{"compound": "LuSc2S4", "space_group": "C2/m", "method": "DFT (PBEsol)", "N(E) within ~0.2 eV of E_F [states/eV per atom]": 0.276}
{"compound": "iridium monoboride", "space_group": "P63/mmc, No. 194", "method": "DFT-LDA", "N(E) within ~0.2 eV of E_F [states/eV per atom]": 0.148}
{"compound": "Ag2 Ba4 Co1 Cu1 N2", "space_group": "I4/mmm, No. 139", "method": "BEEF-vdW", "N(E) within ~0.2 eV of E_F [states/eV per atom]": 0.574}
{"compound": "Au2 Cd2 Mg1 Y1", "space_group": "P-3m1, No. 164", "system": "+0.5% (0001) biaxial strain", "method": "DFT (PBEsol)", "N(E) within ~0.2 eV of E_F [states/eV per atom]": 0.492, "energy difference ΔE with respect to the unstrained lattice [meV/atom]": 0.717, "mean in-plane normal stress in the tension-positive convention [GPa]": 1.032}
{"compound": "Ge1 La1 Rh1 Y1", "space_group": "Amm2, No. 38", "method": "optB86b-vdW", "N(E) within ~0.2 eV of E_F [states/eV per atom]": 0.749, "average band velocity magnitude at E_F [10⁵ m/s]": 2.932}
{"compound": "Ag1 Al2 Cu1", "space_group": "P63mc, No. 186", "system": "constrained to the IrCuAl2 lattice", "method": "DFT-LDA", "N(E) within ~0.2 eV of E_F [states/eV per atom]": 0.220}
{"compound": "Au2 In1 Y3", "space_group": "P4/mmm, No. 123", "system": "+2% (100) biaxial strain", "method": "r2SCAN+SOC", "N(E) within ~0.2 eV of E_F [states/eV per atom]": 0.583, "energy difference ΔE with respect to the unstrained lattice [meV/atom]": 6.426, "mean in-plane normal stress in the tension-positive convention [GPa]": 2.127}
{"compound": "La1 Mg2 Zn3", "space_group": "P6/mmm, No. 191", "method": "DFT (PBEsol)", "N(E) within ~0.2 eV of E_F [states/eV per atom]": 0.447, "modulus of rigidity (Hill average) [GPa]": 38.49, "Hill Young's modulus E_H [GPa]": 94.65, "elastic tensor component C11 [GPa]": 99.69, "elastic tensor component C12 [GPa]": 36.90, "elastic tensor component C13 [GPa]": 31.29}
{"compound": "Hf1 N3 Ti1 V1", "space_group": "P3m1, No. 156", "system": "-1.6% (0001) biaxial strain", "method": "DFT (PBEsol)", "N(E) within ~0.2 eV of E_F [states/eV per atom]": 0.470, "energy difference ΔE with respect to the unstrained lattice [meV/atom]": 7.631, "mean in-plane normal stress in the tension-positive convention [GPa]": -8.002}
{"compound": "Al1 Ca1 F6", "space_group": "Fm-3m, No. 225", "system": "under uniaxial strain of +1.5% in the [111] direction, other dimensions fixed", "method": "TPSS", "N(E) within ~0.2 eV of E_F [states/eV per atom]": 1.444}
{"compound": "Hf1 Mo5", "space_group": "P4/mmm, No. 123", "method": "r2SCAN-L", "N(E) within ~0.2 eV of E_F [states/eV per atom]": 0.533}
{"compound": "Ag1 Au2 Zn1", "space_group": "P4/mmm, No. 123", "method": "r2SCAN+rVV10", "N(E) within ~0.2 eV of E_F [states/eV per atom]": 0.261, "average band velocity magnitude at E_F [10⁵ m/s]": 11.32}
{"compound": "lanthanum aluminum germanide", "space_group": "P6/mmm, No. 191", "method": "r2SCAN meta-GGA", "N(E) within ~0.2 eV of E_F [states/eV per atom]": 0.320, "intraband plasma frequency ω_p (isotropic average) [eV]": 3.101, "ab-plane unscreened plasma frequency [eV]": 3.229, "bare c-axis plasma frequency ω_p,c [eV]": 2.827, "ρ × λ (directional average) [10⁻¹⁶ Ω m²]": 28.87, "ρ_0λ within the basal plane [10⁻¹⁶ Ω m²]": 28.43}
{"compound": "TaAu5", "space_group": "Cmmm", "method": "DFT-LDA", "N(E) within ~0.2 eV of E_F [states/eV per atom]": 0.719}
{"compound": "Ge1 In4 S3", "space_group": "I4/mmm, No. 139", "system": "+1% uniaxial strain parallel to [100]", "method": "r2SCAN+rVV10", "N(E) within ~0.2 eV of E_F [states/eV per atom]": 0.249}
{"compound": "Ag2 Al1 Ga1 Zr2", "space_group": "P-6m2, No. 187", "method": "PBEsol+SOC", "N(E) within ~0.2 eV of E_F [states/eV per atom]": 0.842}